Calculated properties

compound & symmetry & case & functional & result \\
\hline
Mg$_{3}$Y$_{3}$Au$_{2}$Al & P$\bar{6}$2m & neutral $\mathrm{Mg_{i}}$ center, supercell size: 27 atoms & HSE06 & N(E) within ~0.4 eV of E$_{F}$ 0.407 states/eV per atom \\
Sc4GeC2Bi & P-6m2 & neutral C vacancy, 32-atom cell & r²SCAN & N(E) within ~0.4 eV of E$_{F}$ 0.390 states/eV per atom \\
Sr$_{3}$ZrFe$_{2}$O$_{9}$ & P$\bar{3}$m1 & neutral $\mathrm{V_{Sr}}$ center (site 1 of 2), supercell size: 45 atoms & r²SCAN & N(E) within ~0.4 eV of E$_{F}$ 0.155 states/eV per atom; net spin magnetization integrated over the cell 22 μB; largest single-site spin moment (m$_{max}$) 3.118 μB \\
orthorhombic UB$_{2}$C & - & - & PBEsol & N(E) within ~0.4 eV of E$_{F}$ 0.992 states/eV per atom \\
V$_{3}$Mo$_{8}$ & C2/m & - & r²SCAN & N(E) within ~0.4 eV of E$_{F}$ 0.542 states/eV per atom \\
Sr2CuNi3P4 & P-4m2 & neutral P vacancy (site 1 of 3), 30-atom cell & BEEF-vdW & N(E) within ~0.4 eV of E$_{F}$ 0.513 states/eV per atom \\
Ta2GaC MAX phase & P63/mmc & Ag substituting for Ga, 1 in 8 & PBEsol & N(E) within ~0.4 eV of E$_{F}$ 0.355 states/eV per atom \\
Sc$_{7}$Te & Cmcm & $\mathrm{I_{Te}}$ center, substituted fraction x = 1/4 & HSE06 & N(E) within ~0.4 eV of E$_{F}$ 0.833 states/eV per atom \\